First-principles data

formula & symmetry & system & theory & remark & result \\
\hline
Pd3Te & I-4 & - & r2SCAN & - & cell length a 10.34 Å; cell length c 5.208 Å; calculated density 10.66 g/cm³; mean nearest-neighbour distance 2.660 Å; shortest interatomic contact 2.634 Å \\
Rb6Na2Au4BiSb3 & Cm & - & BLYP & doubtful: it includes the strain energy of another functional's geometry & E_f -0.53 eV atom⁻¹ \\
PtCu4 & I4/mmm & - & SevenNet-l3i5 (machine-learned potential) & doubtful: it relaxed to a cell whose proportions differ from the given one's by over 8% & C44 90.78 GPa; isotropic Poisson ratio (VRH) 0.358; longitudinal acoustic velocity (polycrystalline average) 4.430 km/s; aggregate shear-wave velocity VS 2.080 km/s; ΘD (elastic) 298.9 K \\
Cu2MgZnP4O14 & C2 & - & BEEF-vdW & doubtful: it includes the strain energy of another functional's geometry & mixing energy relative to CuZnP2O7 and CuMgP2O7 in the C2/c structure -1.957 meV per atom \\
Sr2RhCoSi2 & P-4m2 & - & r2SCAN+rVV10 & - & density of states N(E) averaged over approximately EF ± 0.4 eV 0.500 states/eV per atom \\
YNi4GaAl2 & R-3m & (11-20)-oriented surface, 4.0 Å thick & PBEsol & - & electron work function 4.38 eV \\
CaYPt2 & P4/mmm & (1 1 0)-oriented surface, 7.3 Å thick & r2SCAN & - & γ_surf 1.06 J/m^2 \\
Cs2InBr3Cl2 & Cm & - & PET-OMat-S+D3(BJ) (machine-learned potential) & - & aggregate shear-wave velocity VS 0.998 km/s; ΘD (elastic) 98.25 K \\
AlSi6CGe6 & P1 & dopants on mutually distant sites & LDA & doubtful: it includes the strain energy of another functional's geometry & pair binding energy (negative = bound) -0.091 eV \\
PdNiGe & P-62m & (10-10)-oriented surface, 21.5 Å thick & HSE06 & doubtful: it includes the strain energy of another functional's geometry & γ_surf 1.63 J/m^2 \\
LiSr4B3N6 & Im-3m & neutral N vacancy, 28-atom cell & r2SCAN & - & mean outward displacement of first-shell atoms from the defect site 0.011 Å; displacement d_max of the most displaced host atom 0.294 Å \\
chalcopyrite CuGaTe2 & - & Se(Cu), site fraction 1/16 & N12 & doubtful: it includes the strain energy of another functional's geometry & substitutional energy 1.88 eV \\
Mg5In2Ga & I4/mmm & (100) surface, 8.9 Å film & optB88-vdW & doubtful: it includes the strain energy of another functional's geometry & γ_surf 0.67 J/m^2 \\
Zr2IrPtSi2 & Pmn21 & - & SCAN+rVV10 & - & density of states N(E) averaged over approximately EF ± 0.4 eV 0.449 states/eV per atom \\
Hf2VS4Te2 & - & sheet & HSE06 & doubtful: this k-mesh is coarse for a metal & electron work function 6.03 eV \\
Sc2Sb & P4/nmm & (1 0 1)-oriented surface, 14.7 Å thick & LDA & - & density of states N(E) averaged over approximately EF ± 0.2 eV 1.335 states/eV per atom \\